{"compound": "bare Mo(110) versus amorphous SiO2 with 4.1 OH per nm²", "system": "initial uptake of MoCl5 after the inhibitor benzotriazole (100 Pa; a full layer wherever it stays), precursor at 10 Pa", "method": "transition-state theory on optB88-vdW//r²SCAN+rVV10 (no better than guessing on published processes)", "remark": "r2SCAN+rVV10 missed its lab check on sticking probabilities; first steps on ideal surfaces, not a film's selectivity; one patch of a glass that a learned potential made; the slab has a lower form; this approach missed its lab check on selectivity; uptake on Mo(110) may be too high; uptake on SiO2 may be too low", "log10 uptake rate on Mo(110) minus log10 uptake rate on SiO2 at 250 °C": 3.2, "log10 uptake rate on Mo(110) minus log10 uptake rate on SiO2 at 400 °C": 3.6}